Crystal & Space group & Case & Theory & Remark & Total energy relative to the ferromagnetically initialized calculation [meV per Mn atom] \\
\hline
C15 ZrMn2 & Fd-3m & no spin & AM05 & doubtful: it includes the strain energy of another functional's geometry & 17.56 \\
pyrochlore In2Mn2O7 & - & spin polarisation off & SCAN & doubtful: it includes the strain energy of another functional's geometry & 2429 \\
Mn2GaAl intermetallic & Pmmm, orthorhombic & antiferromagnetic order between adjacent (100) planes & r²SCAN & doubtful: it includes the strain energy of another functional's geometry & 177.8 \\
Zr3Mn3Bi2 intermetallic & R32, rhombohedral & spin polarisation off & LDA (VWN) & doubtful: it includes the strain energy of another functional's geometry & -63.76 \\
calcite-type manganous carbonate & - & antiferromagnetic order between adjacent (0001) planes & PBE+U & doubtful: it includes the strain energy of another functional's geometry & -6.82 \\
MnS2 (manganese disulphide) & Pa-3, cubic & spin polarisation off & r²SCAN & doubtful: it includes the strain energy of another functional's geometry & 587.3 \\
ZnMnSeTe & R-3m, rhombohedral & antiferromagnetic order between adjacent (0001) planes & PBEsol & doubtful & -58.20 \\
MnAlF5 & Cmcm & spins alternating (001) planes & optB86b-vdW+U & doubtful: it includes the strain energy of another functional's geometry & -0.19 \\
TaMnB4 & P63mc & no spin & PBE & doubtful: it includes the strain energy of another functional's geometry & 92.78 \\
CdMnSeTe & R3m, rhombohedral & spin polarisation off & PBE & - & 1908 \\
LiMn2Te4 (lithium manganese telluride) & Fd-3m, cubic & spin polarisation off & r²SCAN & doubtful: it includes the strain energy of another functional's geometry & 2134 \\
LaMnZn2 intermetallic & P4/mmm, tetragonal & antiferromagnetic order between adjacent (001) planes & PW91 & doubtful: it includes the strain energy of another functional's geometry & 1.08 \\
CaMn2P2 (calcium manganese phosphide) & P-3m1, trigonal & spin polarisation off & PBE & doubtful: it includes the strain energy of another functional's geometry & 140.7 \\
Mn2OS & R-3m, rhombohedral & spin polarisation off & PBE+U & doubtful: it includes the strain energy of another functional's geometry & 4080 \\
Mn5Ga3Al2 intermetallic & C2/m, monoclinic & spin polarisation off & LDA & doubtful: it includes the strain energy of another functional's geometry & 423.1 \\
MnSiN2 (manganese silicon nitride) & Pna21, orthorhombic & spin polarisation off & r²SCAN & - & 2352 \\
L12 MnPt3 & - & antiferromagnetic order between adjacent (110) planes & PBE & doubtful: it includes the strain energy of another functional's geometry & 23.85 \\
Mn2Sb (dimanganese antimonide) & P4/nmm, tetragonal & antiferromagnetic order between adjacent (110) planes & PBE & doubtful: it includes the strain energy of another functional's geometry & -139.1 \\
pyrochlore Y2Mn2O7 & - & spin polarisation off & PBEsol & - & 1207 \\
MgPtMnO4 (magnesium platinum manganese oxide) & Imma, orthorhombic & spin polarisation off & PBE+U & doubtful: it includes the strain energy of another functional's geometry & 3555 \\
Na6MnTe4 (sodium manganese telluride) & P63mc, hexagonal & spin polarisation off & SCAN & doubtful: it includes the strain energy of another functional's geometry & 3588 \\
Lu3Mn3Ga2Si (lutetium manganese gallium silicide) & P-6, hexagonal & antiferromagnetic order between adjacent (0001) planes & PBE & doubtful: it includes the strain energy of another functional's geometry & 53.33 \\
Mn2GaSi (manganese gallium silicide) & Pmn21, orthorhombic & spin polarisation off & PBEsol & doubtful: it includes the strain energy of another functional's geometry & 167.2 \\
wurtzite manganous oxide & P63mc, hexagonal & antiferromagnetic order between adjacent (11-20) planes & LAK & doubtful: it includes the strain energy of another functional's geometry & -72.21 \\